WNbS2Se2 [Cm, monoclinic] | r2SCAN+rVV10 (remark: doubtful: it includes the strain energy of another functional's geometry) | formation energy from the elements: -0.9 eV/atom
Ag2LiNa2F5 [Imm2, orthorhombic] | PBE (remark: doubtful) | directionally averaged hole effective mass (harmonic mean): 2.041 m_0
GdCo4Ni [Cmmm] | MACE-MPA-0 (machine-learned potential) | formation energy from the elements: -0.1 eV/atom
Ni2BaPAs [I4mm, tetragonal], (100) surface, d_slab = 5.9 Å | PBEsol | density of electronic states g(E) within roughly 0.2 eV on either side of the Fermi level: 0.642 states/eV per atom
Nb4AsP3 [C2, monoclinic] | PBE | a: 4.776 Å | cell parameter along the b axis: 11.50 Å | cell parameter along the c axis: 4.775 Å | conventional unit-cell parameter β: 90.43 deg
L12 Cu3Au | rSCAN | density of electronic states g(E) within roughly 0.2 eV on either side of the Fermi level: 0.274 states/eV per atom
AlIr, (110)-oriented slab, about 11 Å thick, with platinum in place of the outermost aluminum | MS2 | work function Φ: 5.7 eV
ZnCd2SeTe2 [Imm2, orthorhombic], (010) surface, d_slab = 8.7 Å | LDA | valence band maximum below the vacuum level: 5.3 eV